{"compound": "hydroxyl-covered monoclinic HfO2(001) with 7.6 bridged OH groups per nm²", "system": "band of the bend of OH bonded to two Hf (the 2nd highest in wavenumber of 4 such; one mode per cell) at the reacting site after the step O-H* + HfCl4 → O-HfCl3* + HCl, 1.1 nm² cell", "method": "rev-vdW-DF2", "remark": "not checked against measurements; the product may have lower forms", "IR intensity per cell with the field normal to the surface [km/mol]": 0.7}
{"compound": "OCH3-terminated α-cristobalite SiO2(101) (4.9 OCH3/nm²)", "system": "surface O atom (bonded to Si, and to Si of the adsorbate; 0.8 Å below the adsorbate-free surface's top heavy atom) beside reacted SiMe3(NMe2) (split into C3H9Si (on O) and C3H9N (with CH3 from the slab, with no bond to the surface)), coverage 0.61 per nm²", "method": "HSE06 ΔSCF on r2SCAN+rVV10 geometries", "remark": "its lab check passed, but had no case like this; other products may be lower", "E_B(O 1s) (adsorbate-free surface E_vac = 0, calibrated to one experimental line) [eV]": 536.41, "O 1s chemical shift referenced to the substrate's own O 1s line [eV]": -0.39}